Simulation summary

When the reaction CCH2CH2CCCHCHC* → CCH2CH2C* + CCHCHC* on Ir(111) precovered with 5.8 O per nm² (1.03 nm² cell) is calculated with optB88-vdW//rev-vdW-DF2 (remark: the same calculation in rev-vdW-DF2 missed its lab check on clean surfaces' barriers; the barrier may be too high, as the path starts above the reactants' lowest state; the layer rearranges into a higher form than its reference, and a lower one may exist), the transition-state energy relative to the separately adsorbed products is 1.53 eV and the TS energy shift, covered minus clean surface, gas-referenced is 1.65 eV.
We ran RPBE//rev-vdW-DF2 on the reaction CHC* → C2* + H* on Co/Si-terminated CoSi(100) precovered with 13.7 Si per nm² (1.17 nm² cell) (remark: the surface itself rearranges; the layer rearranges into a higher form than its reference, and a lower one may exist) and found that its transition-state energy relative to the separately adsorbed products is 1.31 eV.
We ran rev-vdW-DF2 on the reaction SiH* → H* + Si* on Mo(110) precovered with 14.3 Si per nm² (1.12 nm² cell) (remark: this method missed its lab check on clean surfaces' barriers; the surface itself rearranges; the layer rearranges into a higher form than its reference, and a lower one may exist) and found that its transition-state energy relative to the separately adsorbed products is 0.59 eV.
We ran RPBE//rev-vdW-DF2 on the surface reaction SiH4_ads → SiH3_ads + H_ads on Rh(111) with 7.0 × 10¹⁴ cm⁻² of preadsorbed Cl (1.01 nm² cell) (remark: an adsorbed state may be short-lived) and found that its transition-state energy relative to the separately adsorbed products is 0.04 eV.
We ran rev-vdW-DF2 on N2_ads → 2 N_ads on Ru(0001) (NH precoverage = 9.8 nm⁻²) (1.02 nm² cell) (remark: this method missed its lab check on clean surfaces' barriers; the barrier may be too high, as the path starts above the reactants' lowest state; the layer rearranges into a higher form than its reference, and a lower one may exist) and found that its transition-state energy relative to the separately adsorbed products is 2.07 eV, its transition-state energy referenced to the vapor-phase reactant is 2.01 eV and its TS energy shift, covered minus clean surface, gas-referenced is 1.31 eV.
We ran optB88-vdW//rev-vdW-DF2 on the decomposition of SiHF* to SiH* + F* over silicon-terminated C54 TiSi2(111) with additional preadsorbed silicon (17.6 atoms/nm²) (1.36 nm² cell) (remark: the same calculation in rev-vdW-DF2 missed its lab check on clean surfaces' barriers; the surface itself rearranges; the layer rearranges into a lower form than its reference; an adsorbed state may be short-lived; the layer has a lower arrangement that the search missed; the search may have missed a lower arrangement of the layer) and found that its transition-state energy relative to the separately adsorbed products is 0.96 eV.
When the reaction Al(CH3)3* → Al(CH3)2* + CH3* on Al/Ni-terminated NiAl(110) precovered with 7.5 Cl per nm² (0.94 nm² cell) is calculated with rev-vdW-DF2 (remark: this method missed its lab check on clean surfaces' barriers; the layer rearranges into a higher form than its reference, and a lower one may exist), the transition-state energy relative to the separately adsorbed products is 1.23 eV.
When MoO2Br2* → MoO2Br* + Br* on O-precovered, Si-terminated tetragonal MoSi2(112) (12.1 O/nm²) (1.24 nm² cell) is calculated with r²SCAN+rVV10//rev-vdW-DF2 (remark: the same calculation in rev-vdW-DF2 missed its lab check on clean surfaces' barriers; the surface itself rearranges; the layer has a lower arrangement that the search missed; the layer rearranges into a higher form than its reference, and a lower one may exist; may include a further rebuilding of the surface), the transition-state energy relative to the separately adsorbed products is 1.46 eV.
When the reaction Al(Cp)* → Al* + (Cp)* on Al-terminated θ-CuAl2(001) precovered with 10.9 Al per nm² (1.46 nm² cell) is calculated with RPBE//rev-vdW-DF2 (remark: an adsorbed state may be short-lived), the transition-state energy relative to the separately adsorbed products is 0.74 eV.